clean (100) surface of TiN, Ti atom (bonded to 4 Cl, and to N of the surface) of intact adsorbed TiCl4, coverage 0.86 × 10¹⁴ cm⁻²
functional: PBEsol ΔSCF on r2SCAN+rVV10 geometries
remark: not checked against measurements; less sure for a transition metal in a compound
work-function-corrected Ti 2p3/2 binding energy shift vs. Ti with 4 bonded Cl neighbours in TiCl₄ vapour (Φ of the adsorbate-free surface added): -6.81 eV